First-principles data

DFT (PBE) predicts that Pb5S4Te (space group C2/m, monoclinic) has a V/N of 28.5 A^3/atom.